First-principles data

[SevenNet-0 (machine-learned potential)] HfTa2Nb2Si5 (R3m) (remark: doubtful: it relaxed to a cell whose proportions differ from the given one's by over 8%): formation energy = -0.42 eV per atom
[PBE+D3(BJ)] TiSnTe4 (P2/m): formation energy = -0.37 eV per atom
[PBE+D3(BJ)] HfSnS2Se2 (Pm): formation energy = -0.92 eV per atom
[PBE+U] RbNa2Fe2F7 (I4/mmm): formation energy = -2.77 eV per atom
[r2SCAN] orthorhombic CoTe2 (remark: doubtful: it includes the strain energy of another functional's geometry): formation energy = -0.13 eV per atom; vs observed: formation enthalpy = -19.5 kcal/mol, or -0.282 eV/atom (measured at 603-723 K, corrected to 298 K with estimated heat capacity change, emf cell)
[AM05] Hf2Zr2SnO10 (R-3m) (remark: doubtful: it includes the strain energy of another functional's geometry): formation energy = -3.08 eV per atom
[SevenNet-0+D3(BJ) (machine-learned potential)] BiF3 (Fm-3m), started as P-43m: formation energy = -2.23 eV per atom; vs observed: formation enthalpy = -910.4 kJ/mol, or -2.359 eV/atom (cubic, 298 K)
[PBEsol] WSTe (P-6m2) (remark: doubtful: it includes the strain energy of another functional's geometry): formation energy = -0.38 eV per atom
[PET-OMat-S (machine-learned potential)] AsGaSe2Te (R3m) (remark: doubtful: it includes the strain energy of another functional's geometry): formation energy = -0.14 eV per atom
[PBE] ordered V3Sn0.5Ge0.5 (Pm-3): formation energy = -0.19 eV per atom
[r2SCAN] KPbCl3 (Pm-3m): formation energy = -1.63 eV per atom
[PBE] Ti3Sn (Fm-3m): formation energy = -0.16 eV per atom
[PBEsol] ordered Mg0.5Hg0.5Se0.5Te0.5 (P3m1): formation energy = -0.53 eV per atom
[PBEsol] AgW2O6 (Fm-3m): formation energy = -1.85 eV per atom
[PBE+U] Ba2CuFe2O5 (Immm): formation energy = -1.97 eV per atom
[LDA] In4TeSeS2 (P3m1): formation energy = -0.47 eV per atom
[LDA] scrutinyite-type SnO2: formation energy = -2.05 eV per atom; vs observed: SnO2 (rutile, P42/mnm): formation enthalpy = -138.8 kcal/mol, or -2.006 eV/atom
[r2SCAN] ordered Sr0.5Ca0.5Sb2O6 (P-31m) (remark: doubtful: it includes the strain energy of another functional's geometry): formation energy = -2.14 eV per atom
[LAK] CrVCN (P4/mmm) (remark: doubtful: it includes the strain energy of another functional's geometry): formation energy = -0.43 eV per atom
[PBEsol] CuCo7 (P4/mmm): formation energy = 0.07 eV per atom
[r²SCAN+rVV10] YOI (P4/nmm) (remark: doubtful: it includes the strain energy of another functional's geometry): formation energy = -3.21 eV per atom
[PBEsol] ordered Sc0.5Al0.5N (Imma): formation energy = -1.62 eV per atom
[PBE] TiNbO4 (R-3m): formation energy = -2.59 eV per atom
[PBEsol] ordered PbZr0.5Ti0.5O3 (P4/mmm): formation energy = -2.43 eV per atom